DFT results

Ti<sub>2</sub>SeO [No. 189] / HSE06 hybrid DFT (remark: doubtful: the cell and its end members may not have kept one structure) / energy relative to the composition-weighted average of TiO and TiSe in their P-6m2 forms: 493.7 meV per atom